Computed values

bare W(110), MoCl5 adsorbed on a full inhibitor layer of methanethiol (bound by MeSH → CH3S* + ½ H2; 8.1 per nm²), less one molecule per cell,, 1.48 nm² cell | r2SCAN+rVV10 (remark: not checked against measurements; the adsorbed precursor is ionized, so this holds only at about one per cell; the reference layer relaxed to a lower form) | E_ads of the molecule (negative = bound) -2.66 eV
OH-terminated amorphous SiO2 (4.1 OH nm⁻²), MoO2Cl2 adsorbed on a full inhibitor layer of trimethoxy(phenyl)silane (bound by SiPh(OMe)3 + H* → SiC8H11O2* + CH4O; 2.1 per nm²), 1.45 nm² cell | optB88-vdW//r2SCAN+rVV10 (remark: not checked against measurements; one patch of a glass that a learned potential made; the slab has a lower form) | E_ads of the molecule (negative = bound) -0.66 eV
bare Ru(0001) slab, HfI4 adsorbed on a full inhibitor layer of ethanol (bound by EtOH → C2H5O* + ½ H2; 5.7 per nm²), less one molecule per cell,, 1.57 nm² cell | optB88-vdW//r2SCAN+rVV10 (remark: not checked against measurements; it binds more strongly between the inhibitors) | E_ads of the molecule (negative = bound) -0.61 eV
amorphous Si3N4, surface groups: 4.3 NH2/nm² + 4.3 NH/nm², H2 adsorbed on a full inhibitor layer of benzotriazole (bound by benzotriazole + NH2* → C6H4N3* + NH3; 3.4 per nm²), 1.16 nm² cell | rev-vdW-DF2//r2SCAN+rVV10 (remark: r2SCAN+rVV10 missed its lab check on layers' densities and losses; one patch of a glass that a learned potential made; the slab has a lower form) | E_ads of the molecule (negative = bound) -0.14 eV
amorphous Al2O3 with 7.2 OH per nm², dichlorobis(cyclopentadienyl)hafnium adsorbed, 1.11 nm² cell | r2SCAN+rVV10 (remark: not checked against measurements; one patch of a glass that a learned potential made; the slab has a lower form) | E_ads of the molecule (negative = bound) -1.39 eV